Calculated properties

According to r2SCAN+rVV10, SeF (P1) has an energy above hull of 38 meV/atom, a cohesive energy of 2.90 eV/atom and a density of 4.13 g/cm³. According to r2SCAN, YNi2Sn (Pmma) has a formation energy of -0.5 eV per atom. At the r2SCAN+rVV10 level, the 121Sb Mössbauer spectrum of Rb3InSb2 (Ibam) shows an isomer shift against InSb (Sb) of 0.42 mm/s, a quadrupole coupling (Sb) of 11.21 mm/s, a field gradient Vzz (Sb) of -25.6 ×10²¹ V/m² and a field gradient's asymmetry (Sb) of 0.19. At the r2SCAN level, Pd2Cu2Ag7 (C2/m) shows a quadrupole coupling size (Cu) of 10.2 MHz and a highest NQR line (Cu) of 5.35 MHz. At the r2SCAN level, BaRh4As12 (Im-3) shows an interband ε2 (0.5 eV) of 39, an interband ε2 (0.75 eV) of 16, an interband ε2 (1 eV) of 14, an interband ε2 (1.25 eV) of 10, an interband ε2 (1.5 eV) of 7.6 and an interband ε2 (2 eV) of 9.9. At the r2SCAN+rVV10 level, Hf5Te8 (C2/m) shows a formation energy of -0.9 eV per atom. According to r2SCAN, K4PoO4 (P-1) has a nearest neighbours (Po–O) of 2.01 Å and a nearest neighbours (K–O) of 2.60 Å. According to r2SCAN, ZrCuSi (Pnma) has a shear modulus of 91.8 GPa, a Young's modulus of 230 GPa, a Poisson ratio of 0.25, a density of 6.56 g/cm³, a hydrostatic bulk modulus of 156 GPa and a universal anisotropy index of 0.23. At the r2SCAN level, KTP-type AgTiO(PO4) shows an electron effective mass of 15.00 electron masses. When CrSi2 (P6222) is measured, the smallest direct gap is 0.67 eV (optical absorption). According to r2SCAN, hexagonal CrSi2 has a computed least direct gap of 0.79 eV. According to r2SCAN + spin-orbit coupling, Si2H6Se (P4_32_12) has a r2SCAN gap with the coupling of 4.23 eV. At the r2SCAN level, Ba5Sr4In4 (I4/m) shows a plasma frequency of 1.46 eV, a rms Fermi velocity of 1.95 ×10⁵ m/s, a resistivity times mean free path of 48.6 ×10⁻¹⁶ Ω m², a lowest plasma frequency of 1.43 eV, a highest plasma frequency of 1.53 eV and a resistivity times mean free path along best axis of 43.1 ×10⁻¹⁶ Ω m².